DFT results

We ran DFT-PBEsol on the (100) surface of SrPd2Ge2 [I4/mmm] (4.4 Å film) and found that its electron work function is 3.7 eV.
When a neutral Mg antisite on the Be site (MgBe) (site 3 of 3) in Be₃MgO₄ [Cm, No. 8] (32-atom supercell, elemental reference states) is calculated with DFT-PBE, the E_f is 0.6 eV.